Computed values

- FeB-type YNi (Pnma, #62), (001)-oriented surface, 8.1 Å film: GGA-PBE density of states within about 0.2 eV of the Fermi energy 0.727 states/eV per atom
- 1T-CrTe2 (P-3m1), sheet, 2 layers: rev-vdW-DF2 mean nearest-neighbour (NN) spacing 2.685 angstrom, thickness d from the bottommost to the topmost atom 9.294 angstrom, average interlayer spacing 6.111 angstrom
- FeCoGaAl (P4mm, #99), Zn_Ga, 1 in 8: GGA-PBE ΔE_sub 0.57 eV
- Ni2SiGe (Pmc21, #26), (010)-oriented surface, 17.3 Å film: r²SCAN density of states within about 0.2 eV of the Fermi energy 0.418 states/eV per atom
- KAg3Se2 (C2/m, #12): GGA-PBEsol (remark: doubtful: it includes the strain energy of another functional's geometry) E_form -0.39 eV/atom
- B2 FeAl: GGA-PBE a 2.874 angstrom, crystal density 5.795 g/cm^3, mean nearest-neighbour (NN) spacing 2.489 angstrom, shortest interatomic distance 2.489 angstrom [lab value: a = 2.9 Å (CsCl type), density 5.56 g/cm³]
- CdZnTe2 (P3m1, #156), Al_Cd (site 1 of 2), 1 in 8: AM05 (remark: doubtful: it includes the strain energy of another functional's geometry) ΔE_sub 0.98 eV
- beta-SrSi2 (I41/amd), (100) surface, 6.6 Å film: PET-OMat-S (machine-learned potential) surface energy γ 0.77 J m⁻²
- BaSrPrSbO6 (F-43m, #216): revTPSS magnetization M 0.20 μ_B/atom
- InGaS2 (P-6m2, #187), Zn_Ga, 1 in 8: PBE+D3(BJ) (remark: doubtful) average distance from the impurity site to the 4 nearest atoms 2.378 angstrom
- MgZrN2 (R-3m, #166), In_Mg, 1 in 7: PW91 ΔE_sub 3.11 eV
- AgInTe2 (R3m, #160): GGA-PBE density of states within about 0.2 eV of the Fermi energy 0.193 states/eV per atom, average Fermi velocity 3.090 10⁵ m/s
- Ga3AlN2P2 (Cm, #8), (010)-oriented surface, 7.0 Å film: HSE06@PBE EA 3.46 eV
- HfNi2GaAs (I4mm, #107), (100)-oriented surface, 3.8 Å film: GGA-PBEsol work function 3.97 eV
- HfTiN (Pmn21), (100) surface, 7.9 Å film: PW91 work function 2.69 eV
- FeCoB (Fmmm), (110) surface, 7.1 Å film: GGA-PBEsol magnetization M 1.03 μ_B/atom
- Cd2HgS2Te (P3m1, #156), (11-20)-oriented surface, 8.6 Å film: PW91 ionization potential 5.48 eV
- HfSSe (P2/m, #10), nanosheet, 4 layers: HSE06@PBE computed VBM–CBM gap 1.24 eV
- Hg2ZnTe3 (C2), Cd substituting for Hg, 1 in 8: PBE0@PBE computed largest Eg near the Fermi energy 1.713 eV, computed HOMO-LUMO gap 1.713 eV
- WC-type WN, (11-20)-oriented surface, 5.7 Å film: GGA-PBE work function 4.51 eV [lab value: WN (phase not stated): work function 5 eV]
- LiMg2Ag (Fm-3m, #225), (110)-oriented surface, 4.7 Å film: GGA-PBE density of states within about 0.2 eV of the Fermi energy 0.584 states/eV per atom
- BaSrPt10 (P6/mmm, #191): GGA-PBE V/N 19.4 Å³/atom
- zinc-blende AlP: HSE computed direct band gap 4.026 eV [lab value: smallest direct gap 3.62 eV (zincblende, 300 K, excitonic gap, photoluminescence)]
- MoCo2B4 (Immm): r²SCAN density of states within about 0.2 eV of the Fermi energy 0.263 states/eV per atom